First-principles data

- HfRhTiZr in Imm2, No. 44: r²SCAN calculated band gap including spin-orbit coupling 0.00 eV